Calculated properties

In3NAs2 [P3m1], +1.5% uniaxial strain along [0001] by DFT-HSE06 => D(E) averaged from about 0.2 eV below to about 0.2 eV above EF 0.096 states/eV per atom
KInSe [Cmcm, orthorhombic], at the lattice parameters of KAuSe by HSE12s => D(E) averaged from about 0.2 eV below to about 0.2 eV above EF 0.110 states/eV per atom
Pt3Al [P-6m2, hexagonal], at the lattice parameters of Au3Al by r²SCAN-L => D(E) averaged from about 0.2 eV below to about 0.2 eV above EF 0.580 states/eV per atom
La3AuIn2 [P4/mmm] by DFT-PBEsol => D(E) averaged from about 0.2 eV below to about 0.2 eV above EF 0.962 states/eV per atom, Hill-averaged shear modulus GH 17.82 GPa, Young's modulus (Voigt–Reuss–Hill average) 48.49 GPa, elastic stiffness coefficient c11 67.41 GPa, elastic stiffness coefficient c12 46.84 GPa, elastic stiffness coefficient c13 56.40 GPa
Pt2NiRu5 [I4/mmm, tetragonal] by WC => D(E) averaged from about 0.2 eV below to about 0.2 eV above EF 1.292 states/eV per atom
Au3Sn4 [C2/m] by DFT-HSE06 => D(E) averaged from about 0.2 eV below to about 0.2 eV above EF 0.368 states/eV per atom, Hill-averaged shear modulus GH 18.42 GPa, Young's modulus (Voigt–Reuss–Hill average) 51.21 GPa, Poisson's ratio νH in the Hill approximation 0.390, longitudinal acoustic velocity (polycrystalline average) 3.111 km/s, speed of sound (shear waves, polycrystal) 1.323 km/s
Zn9Li [P4/mmm] by DFT-r2SCAN => D(E) averaged from about 0.2 eV below to about 0.2 eV above EF 0.286 states/eV per atom
Hf2TaSe3Te3 [P3m1, trigonal], (0001)-plane biaxial strain: -3% by DFT (LDA) => D(E) averaged from about 0.2 eV below to about 0.2 eV above EF 0.452 states/eV per atom
Ti2PdIn [P4/mmm] by MS-PBEl => D(E) averaged from about 0.2 eV below to about 0.2 eV above EF 1.035 states/eV per atom, average band velocity magnitude at EF 3.580 10⁵ m/s
NiZnSi [Pmmm, orthorhombic] by DFT-r2SCAN => D(E) averaged from about 0.2 eV below to about 0.2 eV above EF 0.400 states/eV per atom, average band velocity magnitude at EF 6.731 10⁵ m/s
LuPd [Pm-3m, cubic], at the lattice parameters of ScPd by BLYP => D(E) averaged from about 0.2 eV below to about 0.2 eV above EF 0.529 states/eV per atom, average band velocity magnitude at EF 7.998 10⁵ m/s
TaWS3Te [P3m1, trigonal], ε_[1-100] = +3%, uniaxial by TASK => D(E) averaged from about 0.2 eV below to about 0.2 eV above EF 0.403 states/eV per atom